First-principles data

## uncovered (0001) face of cobalt, surface Co atom (bonded to 9 Co, and to P of the adsorbate; 0.1 Å above the adsorbate-free surface's top heavy atom) beside intact adsorbed PH3, coverage 1.19 per nm²
r2SCAN+rVV10 results
remark: at best metastable, as a reacted form is lower
d_min(Co–Co): 2.43 Å
maximum Co–Co bond length: 2.55 Å
Co–P bond length to the adsorbate: 2.17 Å